CrS (chromous sulfide) (P6₃/mmc), (101̄2) surface plane by r2SCAN meta-GGA -> surface energy σ 0.60 J/m2